Computed values

According to PBE0-D3(BJ)//ωB97X-D3(BJ), the gas-phase electron-impact dissociative ionization Fe(CO)(NO)2 + e⁻ → CO⁺ + Fe(NO)2 + 2e⁻ (remark: not checked against measurements) has a thermochemical threshold E_th(0 K) of 15.12 eV.
According to CCSD(T)//ωB97X-D3(BJ), the Si(NH2)2 + Cl⁺ + 2e⁻ channel in the electron ionization of gas-phase SiCl(NH2)2 (remark: not checked against measurements) has a thermochemical threshold E_th(0 K) of 15.59 eV.